| Compound | Case | Method | Remark | Result |
|---|---|---|---|---|
| initially bare InP(110), after adsorbing 2.7 I per nm² | reaction 1/2 I2(g) → I(surface), 1.47 nm² cell | RPBE//r²SCAN+rVV10 | r2SCAN+rVV10 missed its lab check on metals; a rebuilt layer, which a real surface needn't reach | mean reaction energy (from zero up to this coverage) -0.92 eV; mean reaction energy (from 1.4 per nm² up to this coverage) -1.14 eV |
| Si(111) slab with I surface coverage of 10.4 atoms per square nanometre, built from the bare (2×2) surface with adatoms and rest atoms | reaction 1/2 I2(g) → I(surface), 1.53 nm² cell | r²SCAN+rVV10 | this method missed its lab check on metals; a rebuilt layer, which a real surface needn't reach | mean reaction energy (from zero up to this coverage) -1.28 eV; mean reaction energy (from 7.8 per nm² up to this coverage) -0.03 eV |
| initially bare Ta(110), after adsorbing 9.8 O per nm² | reaction H2O(g) → O(surface) + H2(g), 0.92 nm² cell | RPBE//r²SCAN+rVV10 | r2SCAN+rVV10 missed its lab check | mean reaction energy (from zero up to this coverage) -2.03 eV |
| GaAs (110) surface, bare before adsorption, with 4.4 × 10¹⁴ Br atoms/cm² adsorbed | reaction 1/2 Br2(g) → Br(surface), 1.35 nm² cell | HSE06//r²SCAN+rVV10 | r2SCAN+rVV10 missed its lab check on metals; a rebuilt layer, which a real surface needn't reach | mean reaction energy (from zero up to this coverage) -1.42 eV; mean reaction energy (from 3.0 per nm² up to this coverage) -1.28 eV |
| initially bare α-MoO3(010), after replacing 3.1 O per nm² by S | reaction O(surface) + H2S(g) → S(surface) + H2O(g), 1.29 nm² cell | RPA@PBEsol//r²SCAN+rVV10 | not checked against measurements; the slab may be too thin | mean reaction energy (from zero up to this coverage) -0.22 eV |
| TiN (100) surface, bare before adsorption, with 1.4 × 10¹⁴ S atoms/cm² adsorbed | reaction 1/2 S2(g) → S(surface), 0.71 nm² cell | rev-vdW-DF2//r²SCAN+rVV10 | not checked against measurements; a rebuilt layer, which a real surface needn't reach | mean reaction energy (from zero up to this coverage) -1.50 eV |
| F/Au(111) with 6.9 F atoms nm⁻² adsorbed on the originally clean surface | reaction 1/2 F2(g) → F(surface), 0.87 nm² cell | r²SCAN+rVV10 | this method missed its lab check; a rebuilt layer, which a real surface needn't reach | mean reaction energy (from zero up to this coverage) -1.86 eV; mean reaction energy (from 4.6 per nm² up to this coverage) -1.68 eV |
| initially bare Si-Co-Si-trilayer-terminated CoSi₂(111) after adsorption of 16.4 S per nm² | reaction H2S(g) → S(surface) + H2(g), 1.10 nm² cell | rev-vdW-DF2//r²SCAN+rVV10 | not checked against measurements; a rebuilt layer, which a real surface needn't reach | mean reaction energy (from zero up to this coverage) -0.83 eV |
| I/Nb(110) with 6.5 I atoms nm⁻² adsorbed on the originally clean surface | reaction HI(g) → I(surface) + 1/2 H2(g), 0.92 nm² cell | r²SCAN+rVV10 | this method missed its lab check | mean reaction energy (from zero up to this coverage) -2.89 eV |
| S/W(110) with 3.5 S atoms nm⁻² adsorbed on the originally clean surface | reaction H2S(g) → S(surface) + H2(g), 0.85 nm² cell | rev-vdW-DF2//r²SCAN+rVV10 | r2SCAN+rVV10 missed its lab check | mean reaction energy (from zero up to this coverage) -3.16 eV |
| GaN(101̄0) with one NH₂ on each top Ga and one H on each top N, after 1.0 NH₂ per nm² are replaced by F | reaction NH2(surface) + HF(g) → F(surface) + NH3(g), 0.99 nm² cell | rev-vdW-DF2//r²SCAN+rVV10 | not checked against measurements | mean reaction energy (from zero up to this coverage) -0.91 eV |
| H-saturated 4H-SiC(0001̄) (one H on each topmost C) after 8.1 H/nm² of adsorption | reaction 1/2 H2(g) → H(surface), 0.98 nm² cell | HSE06//r²SCAN+rVV10 | r2SCAN+rVV10 missed its lab check on metals; a rebuilt layer, which a real surface needn't reach; on the hexagonally stacked one of this polytype's two terraces | mean reaction energy (from zero up to this coverage) 0.16 eV; mean reaction energy (from 6.1 per nm² up to this coverage) 0.34 eV |
| surface-hydroxylated hexagonal La₂O₃(0001) with a rearranged, OH-bearing structure, after replacement of 5.0 × 10¹⁴ OH/cm² with Br | reaction OH(surface) + 1/2 Br2(g) → Br(surface) + 1/2 O2(g) + 1/2 H2(g), 1.20 nm² cell | rev-vdW-DF2//r²SCAN+rVV10 | not checked against measurements; a rebuilt layer, which a real surface needn't reach | mean reaction energy (from zero up to this coverage) 1.06 eV |
| initially bare MgO(100), after replacing 5.7 O per nm² by 2 Cl each | reaction O(surface) + Cl2(g) → 2 Cl(surface) + 1/2 O2(g), 1.41 nm² cell | rev-vdW-DF2//r²SCAN+rVV10 | not checked against measurements; a rebuilt layer, which a real surface needn't reach | mean reaction energy (from zero up to this coverage) -0.28 eV |
| initially bare Ru(10-10), after adsorbing 1.1 I per nm² | reaction I(g) → I(surface), 0.92 nm² cell | rev-vdW-DF2//r²SCAN+rVV10 | r2SCAN+rVV10 missed its lab check; r2SCAN+rVV10's magnetism here may be an artefact | mean reaction energy (from zero up to this coverage) -3.52 eV |
| initially bare diamond(100), with symmetric dimers (2×1), after adsorbing 19.8 Cl per nm² | reaction 1/2 Cl2(g) → Cl(surface), 1.01 nm² cell | HSE06//r²SCAN+rVV10 | r2SCAN+rVV10 missed its lab check on metals; a rebuilt layer, which a real surface needn't reach; r2SCAN+rVV10's magnetism here may be an artefact | mean reaction energy (from zero up to this coverage) -0.45 eV; mean reaction energy (from 15.8 per nm² up to this coverage) 0.75 eV |
| α-quartz SiO₂(0001) slab with 9.7 F per nm² and 1.4 adsorbed HF per nm² | reaction HF(g) → HF(surface, split or whole), 1.44 nm² cell | rev-vdW-DF2//r²SCAN+rVV10 | not checked against measurements; a rebuilt layer, which a real surface needn't reach | mean reaction energy (from zero up to this coverage) -0.45 eV; mean reaction energy (from 0.7 per nm² up to this coverage) -0.50 eV |
| S/Rh(100) with 10.5 S atoms nm⁻² adsorbed on the originally clean surface | reaction S(g) → S(surface), 1.15 nm² cell | rev-vdW-DF2//r²SCAN+rVV10 | r2SCAN+rVV10 missed its lab check; a rebuilt layer, which a real surface needn't reach; r2SCAN+rVV10's magnetism here may be an artefact | mean reaction energy (from zero up to this coverage) -5.10 eV |
| Ge(111)-H surface with 4.8 nm⁻² of additional adsorbed H on top of one H per top Ge atom | reaction H(g) → H(surface), 1.25 nm² cell | r²SCAN+rVV10 | this method missed its lab check on metals; a rebuilt layer, which a real surface needn't reach | mean reaction energy (from zero up to this coverage) -2.12 eV |
| Br/Pd(111) with 15.3 Br atoms nm⁻² adsorbed on the originally clean surface | reaction Br(g) → Br(surface), 0.79 nm² cell | rev-vdW-DF2//r²SCAN+rVV10 | r2SCAN+rVV10 missed its lab check; a rebuilt layer, which a real surface needn't reach; its electronic state is in doubt; r2SCAN+rVV10's magnetism here may be an artefact | mean reaction energy (from zero up to this coverage) -2.22 eV |